crystal	symmetry	system	theory	remark	E$_{f}$ [eV]
Cd$_{8}$S$_{4}$Se$_{3}$Te	Pm, No. 6	neutral S-on-Se antisite defect (site 3 of 3), 32-atom supercell, referenced to the pure elements	PET-OMat-S (machine-learned potential)	-	-0.01
Ga2Te5	I4/m	neutral Te vacancy (3-fold site), 28-atom cell, Te-rich	PBE+D3	doubtful: it includes the strain energy of another functional's geometry	2.08